Computed values

We ran DFT-r2SCAN on tetragonal Mo4 Na4 O16 Th1 (I41/a) and found that its potential vs. Na metal for removing the least tightly bound Na atom is 5.90 V, its effective volume of the most weakly bound Na atom is -6.1 Å³, its binding energy of the most weakly bound Na atom is 5.90 eV and its change in total magnetic moment of the cell on removing one Na atom is 1 μB.